Calculated properties

Calculations on HfMn₆Sn₆ (P6/mmm) with r2SCAN yield a shear modulus of 52 GPa and a Young's modulus of 123 GPa.
With r2SCAN+rVV10, we obtain for BZT (barium zinc tantalate) a shear modulus of 78 GPa and a Young's modulus of 201 GPa.
With r2SCAN, we obtain for WGe₂ (tungsten digermanide) (P6₂22) a shear modulus of 109 GPa and a Young's modulus of 274 GPa.
With r2SCAN+rVV10, we obtain for US₂O₉ (P1̄) a shear modulus of 18 GPa and a Young's modulus of 45 GPa.